Formula  Symmetry  System  Functional  Polar phonon's effective energy [meV]
TlYO2  #166  temperature: 300, carriers: electrons, doping: 19  phonons at Γ and the response to a field (r2SCAN+rVV10)  31
BiThNSe2  #129  temperature: 600, bands: hse06, carriers: holes, doping: 19  phonons at Γ and the response to a field (r2SCAN+rVV10)  21
rhombohedral As2Te3  -  temperature: 300, bands: hse06, carriers: holes, doping: 19  phonons at Γ and the response to a field (r2SCAN+rVV10)  19
CaMgSn2Te4  P4mm  temperature: 300, bands: hse06, carriers: holes, doping: 19  phonons at Γ and the response to a field (r2SCAN+rVV10)  17